Calculations on the etch step (*O)2SiF(OH) + HCl(g) → (*O)2SiClF + H2O(g) (HCl replacing OH) on amorphous SiO2 surface with 4.1 OH nm⁻² (at a site where one Si atom starts bonded to F at 1.59, O at 1.59, O at 1.61, O at 1.63 Å, 1.45 nm² cell) with RPBE//r2SCAN+rVV10 (remark: r2SCAN+rVV10 missed its lab check on barriers; one patch of a glass that a learned potential made; one site of one small amorphous model; the reference surface relaxed to a lower form; the surface is metastable, as it has a lower form) yield an activation energy from the adsorbed state of 0.91 eV, a relative energy of the transition state, with the separated reactants as zero of 0.95 eV, a reverse barrier from the adsorbed products of 0.82 eV and an overall energy barrier, desorption included (largest energy rise from any state to any later state) of 0.95 eV.